Sc3Rh2PdGa3 [#157], neutral antisite Ga on the Rh sublattice (Ga_{Rh}), 27-atom cell by hybrid DFT (HSE06) -> electronic DOS in a window of about ±0.4 eV centered on the Fermi energy 0.491 states/eV per atom
Nb2S [#12] by DFT-PBEsol -> electronic DOS in a window of about ±0.4 eV centered on the Fermi energy 0.591 states/eV per atom
SrIr2GaSn [#67], Bi substitutional on Sn (Bi_{Sn}), 1 in 6 by hybrid DFT (HSE06) -> electronic DOS in a window of about ±0.4 eV centered on the Fermi energy 0.350 states/eV per atom
CoPt2Ni2 [#107] by EV93 -> electronic DOS in a window of about ±0.4 eV centered on the Fermi energy 1.233 states/eV per atom, spin polarisation of the electronic states near the Fermi level -56.94 %, maximum spin magnetic moment on a single atom 1.892 Bohr magnetons
ZrNbSe2Te2 [#10], Bi substitutional on Te (Bi_{Te}), 1 in 8 by HSEsol -> electronic DOS in a window of about ±0.4 eV centered on the Fermi energy 0.423 states/eV per atom
Ta2Sn3S2Se8 [#156], P substitutional on S (P_{S}) (next to 3 Ta), 1 in 6 by rVV10 -> electronic DOS in a window of about ±0.4 eV centered on the Fermi energy 0.342 states/eV per atom
Pt5PbP [#123] by DFT-PBEsol -> electronic DOS in a window of about ±0.4 eV centered on the Fermi energy 0.379 states/eV per atom
TaMo3S4Se4 [#1], Te substitutional on Se (Te_{Se}) (site 3 of 4), 1 in 8 by r2SCAN+D3(BJ) -> electronic DOS in a window of about ±0.4 eV centered on the Fermi energy 0.283 states/eV per atom
NaBa3IrO6 [#167] by hybrid DFT (HSE06) -> electronic DOS in a window of about ±0.4 eV centered on the Fermi energy 0.021 states/eV per atom, spin polarisation of the electronic states near the Fermi level -99.78 %, maximum spin magnetic moment on a single atom 1.051 Bohr magnetons
Y3Rh2AuIn3 [#189], Cd substitutional on In (Cd_{In}), 16.7% Cd by r2SCAN+SOC -> electronic DOS in a window of about ±0.4 eV centered on the Fermi energy 0.575 states/eV per atom
NbRhP [#62] by optPBE-vdW -> electronic DOS in a window of about ±0.4 eV centered on the Fermi energy 0.627 states/eV per atom
Au4Ag [#87], Zn substitutional on Ag (Zn_{Ag}), 25% Zn by r2SCAN+SOC -> electronic DOS in a window of about ±0.4 eV centered on the Fermi energy 0.287 states/eV per atom
PtAu [#129], neutral antisite Pt on the Au sublattice (Pt_{Au}), 36-atom cell by DFT-PBEsol -> electronic DOS in a window of about ±0.4 eV centered on the Fermi energy 0.916 states/eV per atom
YPdZn [#157] by DFT (r2SCAN) -> electronic DOS in a window of about ±0.4 eV centered on the Fermi energy 0.623 states/eV per atom
SrTiSn3 [#194] by HISS -> electronic DOS in a window of about ±0.4 eV centered on the Fermi energy 0.471 states/eV per atom
LaYRh2Ge4 [C2/m], neutral Ge interstitial, 32-atom cell by DFT-PBEsol -> electronic DOS in a window of about ±0.4 eV centered on the Fermi energy 0.357 states/eV per atom